Q: What does LAK on r2SCAN geometries give for an In atom (bonded to 5 O at 2.07 to 2.25 Å) in InGaZnO4 (amorphous, low density, 4.75 g/cm³) (quenched structure 7, no defects) (remark: such values missed their lab check, which had only other elements; a learned potential made the glass)?
A: The ¹¹⁵In quadrupolar coupling constant C_Q is -264 MHz.